Crystal; Space group; System; Method; Remark; Result
TaNb2C3; P4/nmm; (100) surface, 7.9 Å film; SG4; doubtful; electronic density of states near the Fermi level (within about 0.2 eV) 0.425 states/eV per atom
Ta6Ni7; R-3m; (10-11) surface, 4.1 Å film; HSE06; -; electronic density of states near the Fermi level (within about 0.2 eV) 0.772 states/eV per atom
MgAg2Cu; I4/mmm; -; LDA; -; "electronic density of states near the Fermi level (within about 0.2 eV) 0.291 states/eV per atom; mean Fermi velocity ⟨vF⟩ 12.30 10⁵ m/s"
LaRhGa; #194; (11-20)-oriented surface, slab thickness = 4.4 Å; SOGGA; doubtful; electronic density of states near the Fermi level (within about 0.2 eV) 0.665 states/eV per atom
LaCoGe2; Cmcm; (001) surface, 6.3 Å film; r²SCAN; -; electronic density of states near the Fermi level (within about 0.2 eV) 0.647 states/eV per atom
CoNi3Cu2; #99; (110)-oriented surface, slab thickness = 3.5 Å; GAM; -; "electronic density of states near the Fermi level (within about 0.2 eV) 1.473 states/eV per atom; maximum spin magnetic moment on a single atom 1.957 Bohr magnetons"
Hf4SiP; P4/mcc; (101) surface, 4.0 Å film; BLYP; -; electronic density of states near the Fermi level (within about 0.2 eV) 0.823 states/eV per atom
BaSr2Pd; Cmcm; (001) surface, 15.5 Å film; r²SCAN; -; electronic density of states near the Fermi level (within about 0.2 eV) 0.703 states/eV per atom
Ru3Pt5; #123; (110)-oriented surface, slab thickness = 5.8 Å; LDA; -; electronic density of states near the Fermi level (within about 0.2 eV) 1.332 states/eV per atom
Ta (tantalum); #194; (0001)-oriented surface, slab thickness = 13.7 Å; r²SCAN; -; electronic density of states near the Fermi level (within about 0.2 eV) 0.926 states/eV per atom
WCo2Ni; -; (100) film, about 9 Å thick ({110} on the underlying tetragonal axes), with Fe for the outermost Co; LDA; -; "electronic density of states near the Fermi level (within about 0.2 eV) 1.337 states/eV per atom; electron spin polarization in an energy window around EF -20.55 %; maximum spin magnetic moment on a single atom 2.035 Bohr magnetons"
Ir8In; #139; (110)-oriented surface, slab thickness = 11.6 Å; TASK; -; electronic density of states near the Fermi level (within about 0.2 eV) 1.088 states/eV per atom
CrAl; #74; (110)-oriented surface, slab thickness = 6.1 Å; PBEsol+SOC; doubtful; "electronic density of states near the Fermi level (within about 0.2 eV) 0.655 states/eV per atom; maximum spin magnetic moment on a single atom 2.357 Bohr magnetons; maximum absolute site-resolved orbital moment m_orb 0.010 Bohr magnetons"
Rh3Cu; I4/mmm; (100) surface, 5.6 Å film; optB88-vdW; doubtful; electronic density of states near the Fermi level (within about 0.2 eV) 1.700 states/eV per atom
BaAu2GaAl; #129; (100)-oriented surface, slab thickness = 6.9 Å; HISS; doubtful; electronic density of states near the Fermi level (within about 0.2 eV) 0.474 states/eV per atom
Ti4TaN4; #87; (100)-oriented surface, slab thickness = 10.0 Å; GGA-PBEsol; -; electronic density of states near the Fermi level (within about 0.2 eV) 0.559 states/eV per atom